r2SCAN predicts that As2 Cs2 Ni1 (Cmcm, orthorhombic) has a volume of 32.4 A^3/atom.
r2SCAN+rVV10 gives Cr1 Te2 Tl1 (Fd$\bar{3}$m, cubic) a volume of 27.7 A^3/atom.
r2SCAN gives Lu1 N3 Tc1 (Pnma, orthorhombic) a volume of 11.1 A^3/atom.
r2SCAN gives BaTa3Zn5 (P-6m2) a volume of 20.2 A^3/atom.
r2SCAN gives Ga1 Mn6 Nb4 Zn1 (P$\bar{3}$m1, trigonal) a volume of 14.8 A^3/atom.
r2SCAN gives O5 Y2 Zn2 (Pbcn, orthorhombic) a volume of 13.4 A^3/atom.
r2SCAN+rVV10 gives La4AsO2 (P3) a volume of 24.1 A^3/atom.
r2SCAN+U gives Ge2 O5 Sr1 (P2$_{1}$2$_{1}$2$_{1}$, orthorhombic) a volume of 11.5 A^3/atom.